We ran r2SCAN on wz-Al₀.₆₇Sc₀.₃₃N:Zn,Si with 8.33% Zn and 8.33% Si as percentages of all cation sites (cell relaxed to zero stress, single Al₂₄Sc₁₆Si₄Zn₄N₄₈ SQS, all units switched together via the layered hexagonal phase) (remark: not checked against measurements) and found that its transition-state energy for polarization switching, relative to the initial polar state is 126.3 meV per formula unit, its energy of the switched state relative to the initial state, with the dopant sites unchanged is 3.6 meV per formula unit and its half the switched polarization along c is 113.4 μC/cm².
When polar orthorhombic (Pca21) HfO2 with La on 6.25% of the cation sites and compensating vacancies on 1.56% of the O sites ((111) film at +2% biaxial strain, one quasi-random Hf30La2O63 cell, uniform polarization reversal through the tetragonal structure) is calculated with HSE06 on r2SCAN+rVV10 geometries (remark: not checked against measurements; the tetragonal structure is distorted), the transition-state energy for polarization switching, relative to the initial polar state is 55.0 meV per formula unit.
When Pca2₁ Hf₀.₇₅Zr₀.₂₅O₂ with 6.25% Ca on cation sites, compensated by vacancies on 3.12% of O sites (zero stress, single Hf₂₃Zr₇Ca₂O₆₂ SQS, lowest-energy unconstrained switching path found, 32 f.u. reversed) is calculated with HSE06 on r2SCAN+rVV10 geometries (remark: not checked against measurements), the transition-state energy for polarization switching, relative to the initial polar state is 36.6 meV per formula unit.
We ran r2SCAN+rVV10 on Pca2₁ HfO₂ with 6.25% Gd on cation sites, compensated by vacancies on 1.56% of O sites ((111) film, -1% biaxial strain, Hf₃₀Gd₂O₆₃ SQS cell, homogeneous polarization switching with polar and spacer layers interchanged) (remark: not checked against measurements) and found that its transition-state energy for polarization switching, relative to the initial polar state is 67.2 meV per formula unit, its energy of the switched state relative to the initial state, with the dopant sites unchanged is 19.0 meV per formula unit, its half the switched polarization along c is 51.6 μC/cm² and its out-of-plane spontaneous polarization is 30.4 μC/cm².
When wz-GaN:Zn,Hf with 8.33% Zn and 8.33% Hf as percentages of all cation sites ((0001) layer, 0% biaxial strain, one quasi-random Ga₄₀Zn₄Hf₄N₄₈ structure, lowest polarization-inversion path found with no constraint on the path, 48 formula units) is calculated with PBEsol (remark: not checked against measurements), the transition-state energy for polarization switching, relative to the initial polar state is 97.1 meV per formula unit.
When wurtzite Al0.67Sc0.33N with Zn on 8.33% of the cation sites and Ti on 8.33% of the cation sites (stress-free, one quasi-random Al24Sc16Ti4Zn4N48 cell, uniform polarization reversal through the layered hexagonal structure) is calculated with PBEsol (remark: not checked against measurements), the transition-state energy for polarization switching, relative to the initial polar state is 23.1 meV per formula unit, the energy of the switched state relative to the initial state, with the dopant sites unchanged is 9.9 meV per formula unit and the half the switched polarization along c is 96.6 μC/cm².
We ran HSE06 on r2SCAN+rVV10 geometries on wz-AlN:Zn,Si with 16.7% Zn and 16.7% Si as percentages of all cation sites ((0001) layer, -3% biaxial strain, one quasi-random Al₃₂Zn₈Si₈N₄₈ structure, lowest polarization-inversion path found with no constraint on the path, 48 formula units) (remark: not checked against measurements) and found that its transition-state energy for polarization switching, relative to the initial polar state is 94.0 meV per formula unit.
When the polar Pca2₁ phase of ZrO₂ with 6.25 cat.% Mg and 6.25 cat.% Mo (stress-free boundary conditions, one quasirandom Zr₂₈Mg₂Mo₂O₆₄ simulation cell, whole-cell polarization switching that swaps polar and spacer layers) is calculated with r2SCAN+rVV10 (remark: not checked against measurements; the band's highest image may be no saddle; another path to the same state is lower), the transition-state energy for polarization switching, relative to the initial polar state is 73.0 meV per formula unit.
We ran r2SCAN on Pca2₁ ZrO₂ with 6.25% Mg on cation sites, compensated by vacancies on 3.12% of O sites ((001)-oriented film at 0% epitaxial strain, biaxial, one Zr₃₀Mg₂O₆₂ special quasirandom structure, uniform switching through the Pbcm phase, oxygen ions passing through the cation planes) (remark: not checked against measurements; the polar phase is strongly distorted; includes an atom's hop to another site) and found that its transition-state energy for polarization switching, relative to the initial polar state is 143.5 meV per formula unit, its energy of the switched state relative to the initial state, with the dopant sites unchanged is 20.6 meV per formula unit and its half the switched polarization along c is 72.8 μC/cm².
When the polar Pca2₁ phase of ZrO₂ with 3.12 cat.% Sr and 3.12 cat.% W (zero stress, single Zr₃₀SrWO₆₄ SQS, lowest-energy unconstrained switching path found, 32 f.u. reversed) is calculated with HSE06 on r2SCAN+rVV10 geometries (remark: not checked against measurements), the transition-state energy for polarization switching, relative to the initial polar state is 11.5 meV per formula unit.
We ran r2SCAN on ZrO₂ (Pca2₁) (coherent (nucleation-free) switching through Pbcm, oxygen shifting across the cation planes, (011) film, -1% biaxial strain) (remark: not checked against measurements) and found that its transition-state energy for polarization switching, relative to the initial polar state is 141.6 meV per formula unit and its half the switched polarization along c is 66.5 μC/cm².
We ran PBEsol on wz-AlN:Mg,Zr with 8.33% Mg and 8.33% Zr as percentages of all cation sites ((0001) layer, +2% biaxial strain, one quasi-random Al₄₀Mg₄Zr₄N₄₈ structure, lowest polarization-inversion path found with no constraint on the path, 48 formula units) (remark: not checked against measurements) and found that its transition-state energy for polarization switching, relative to the initial polar state is 68.3 meV per formula unit.